orthorhombic HLiO₇SrTa₂ (#40) was studied in HSE06 with spin-orbit coupling, where its valley splitting of the valence edge in HSE06 equals 0.000 meV.